First-principles data

## polar orthorhombic (Pca21) ZrO2 with Ti on 6.25% of the cation sites, (001) film at -3% biaxial strain, one quasi-random Zr30Ti2O64 cell
LDA results
remark: not checked against measurements
lattice constant a: 5.045 Å
lattice constant b: 4.845 Å
lattice constant c: 5.126 Å

## GdScO3 crystallized in a perovskite lattice, (001) layer biaxially strained by +1%, P21/m space group, pseudocubic a axis no longer than b
r²SCAN+rVV10 results
remark: not checked against measurements
lattice constant a: 3.989 Å
lattice constant b: 3.989 Å
lattice constant c: 3.921 Å
volume per formula unit: 62.30 Å³
mean bond angle at the anions that join octahedra: 141.1 degrees
largest deviation of a cell angle from 90°: 2.9 degrees

## wurtzite GaN co-doped with Zn (8.33% of cation sites) and Ta (4.17% of cation sites), zero stress, one Ga42Zn4Ta2N48 special quasirandom structure (SQS)
HSE06 results
remark: not checked against measurements
lattice constant a: 3.204 Å
lattice constant c: 5.197 Å

## cubic rocksalt (B1) GaN with 2.08% boron substitution on the cation sublattice, zero stress, one Ga47BN48 special quasirandom structure (SQS)
PBEsol results
remark: not checked against measurements
lattice constant a: 4.226 Å

## sphalerite-type AlN with Si occupying 18.8% of the cation sublattice and compensating vacancies occupying 6.25% of it, zero stress, one Al36Si9N48 special quasirandom structure (SQS)
r²SCAN+rVV10 results
remark: not checked against measurements
lattice constant a: 4.329 Å

## Dy-doped wurtzite AlN with Dy on 25% of cation sites, zero stress, one Al36Dy12N48 special quasirandom structure (SQS)
LDA results
remark: not checked against measurements
lattice constant a: 3.260 Å
lattice constant c: 5.084 Å

## cubic zinc-blende Al0.75Sc0.25N with 2.08% of the cations substituted by Gd, zero stress, one Al35Sc12GdN48 special quasirandom structure (SQS)
r²SCAN+rVV10 results
remark: not checked against measurements
lattice constant a: 4.510 Å

## zinc and silicon co-doped zinc blende Al0.75Sc0.25N, 2.08 at.% Zn and 2.08 at.% Si on the cation sublattice, zero stress, one Al34Sc12SiZnN48 special quasirandom structure (SQS)
r²SCAN+rVV10 results
remark: not checked against measurements
lattice constant a: 4.489 Å

## layered hexagonal phase of Al0.67Sc0.33N with a gadolinium cation fraction of 12.5%, constrained to stay flat, zero stress, one Al26Sc16Gd6N48 special quasirandom structure (SQS)
r²SCAN+rVV10 results
remark: not checked against measurements
lattice constant a: 3.517 Å
lattice constant c: 4.452 Å

## cubic iridium (Ir) in Fm-3m, at a constant hydrostatic pressure of 8 GPa
PBEsol results
lattice constant a: 3.805 Å

## BaTiO3 crystallized in a perovskite lattice, +3% biaxial strain in the (001) film plane, Amm2 symmetry, axes of the pseudocubic cell with a ≤ b
r²SCAN+rVV10 results
remark: not checked against measurements
lattice constant a: 4.126 Å
lattice constant b: 4.126 Å
lattice constant c: 3.897 Å
volume per formula unit: 66.34 Å³
mean bond angle at the anions that join octahedra: 169.9 degrees

## wurtzite Al0.67Sc0.33N with Lu on 16.7% of the cation sites, stress-free, one quasi-random Al24Sc16Lu8N48 cell
r²SCAN+rVV10 results
remark: not checked against measurements
lattice constant a: 3.390 Å
lattice constant c: 4.961 Å

## wurtzite AlN with Ca on 4.17% of the cation sites and Ti on 4.17% of the cation sites, stress-free, one quasi-random Al44Ca2Ti2N48 cell
PBEsol results
remark: not checked against measurements
lattice constant a: 3.150 Å
lattice constant c: 5.004 Å

## rock salt Al0.75Sc0.25N with In on 8.33% of the cation sites, stress-free, one quasi-random Al32Sc12In4N48 cell
r²SCAN results
remark: not checked against measurements
lattice constant a: 4.234 Å

## orthorhombic Y2Ru3Ge5 in Ibam, c < a < b setting
r²SCAN results
lattice constant a: 9.821 Å
lattice constant b: 12.410 Å
lattice constant c: 5.753 Å

## D022 vanadium trialuminide in I4/mmm, Al3Ti-type structure
PBEsol results
lattice constant a: 3.7378 Å
lattice constant c: 8.2453 Å
experiment: a = 3.78, c = 8.33 Å (D0_22)

## Sc-substituted polar orthorhombic ZrO2 with Sc on 12.5% of cation sites and 3.12% of the O sites vacant to compensate it, zero stress, one Zr28Sc4O62 special quasirandom structure (SQS)
r²SCAN results
remark: not checked against measurements; the polar phase is strongly distorted
lattice constant a: 5.251 Å
lattice constant b: 5.074 Å
lattice constant c: 5.114 Å

## polar orthorhombic (Pca21) HfO2 with Ce on 6.25% of the cation sites, (111) film at 0% biaxial strain, one quasi-random Hf30Ce2O64 cell
PBEsol results
remark: not checked against measurements
lattice constant a: 5.244 Å
lattice constant b: 5.050 Å
lattice constant c: 5.074 Å

## sphalerite-type GaN with Zr occupying 12.5% of the cation sublattice and compensating vacancies occupying 4.17% of it, zero stress, one Ga40Zr6N48 special quasirandom structure (SQS)
PBEsol results
remark: not checked against measurements
lattice constant a: 4.542 Å

## wurtzite Al0.67Sc0.33N in which Zn replaces 18.8% of the cations and 6.25% of the N sites are left vacant for charge compensation, zero stress, one Al23Sc16Zn9N45 special quasirandom structure (SQS)
PBEsol results
remark: not checked against measurements
lattice constant a: 3.340 Å
lattice constant c: 4.942 Å

## AlN:Mg,Hf (12.5 and 12.5 cat%, respectively), layered hexagonal structure with the layers fixed flat, zero stress, one Al36Mg6Hf6N48 special quasirandom structure (SQS)
r²SCAN+rVV10 results
remark: not checked against measurements
lattice constant a: 3.379 Å
lattice constant c: 4.253 Å

## tetragonal CaBe2Ge2 in P4/nmm
r²SCAN results
lattice constant a: 4.013 Å
lattice constant c: 9.839 Å
experiment: a = 4.02, c = 9.92 Å (CaBe2Ge2 type, X-ray diffraction)

## polar orthorhombic (Pca21) HfO2, (001) film, +1% epitaxial strain
r²SCAN+rVV10 results
remark: not checked against measurements
lattice constant a: 5.283 Å
lattice constant b: 5.069 Å
lattice constant c: 5.014 Å

## orthorhombic Sc6Pb5 in Ibam, c < a < b setting
r²SCAN results
lattice constant a: 8.954 Å
lattice constant b: 19.363 Å
lattice constant c: 6.235 Å

## La-substituted polar orthorhombic ZrO2 with La on 12.5% of cation sites and 3.12% of the O sites vacant to compensate it, (001) film, in-plane biaxial strain 0%, a single quasi-random Zr28La4O62 configuration
r²SCAN results
remark: not checked against measurements; the polar phase is strongly distorted
lattice constant a: 5.296 Å
lattice constant b: 5.150 Å
lattice constant c: 5.208 Å

## rock salt Al0.75Sc0.25N with Si on 6.25% of the cation sites and compensating vacancies on 2.08% of the cation sites, stress-free, one quasi-random Al32Sc12Si3N48 cell
r²SCAN+rVV10 results
remark: not checked against measurements
lattice constant a: 4.162 Å

## wurtzite GaN with Gd on 8.33% of the cation sites, stress-free, one quasi-random Ga44Gd4N48 cell
HSE06 results
remark: not checked against measurements
lattice constant a: 3.244 Å
lattice constant c: 5.224 Å

## wurtzite AlN with Hf on 6.25% of the cation sites and compensating vacancies on 2.08% of the cation sites, (0001) film at -2% biaxial strain, one quasi-random Al44Hf3N48 cell
PBEsol results
remark: not checked against measurements
lattice constant a: 3.084 Å
lattice constant c: 5.070 Å

## 50 cation% Sc-doped layered hexagonal GaN (buckling suppressed, dopants filling complete columns parallel to c), unstrained Ga24Sc24N48 supercell
PBEsol results
lattice constant a: 3.518 Å
lattice constant c: 4.494 Å

## CaCu2Si2 in I4/mmm
r²SCAN results
lattice constant a: 4.0353 Å
lattice constant c: 9.8507 Å
experiment: a = 4.04, c = 10 Å (ThCr2Si2 type)

## In-doped wurtzite ZnO with In on 12.5% of cation sites and charge-compensating vacancies on 6.25% of cation sites, zero stress, one Zn39In6O48 special quasirandom structure (SQS)
PBEsol results
remark: not checked against measurements
lattice constant a: 3.289 Å
lattice constant c: 5.157 Å

## Zr3As2 in Pnma, axes b < c < a
r²SCAN results
lattice constant a: 10.589 Å
lattice constant b: 3.764 Å
lattice constant c: 10.143 Å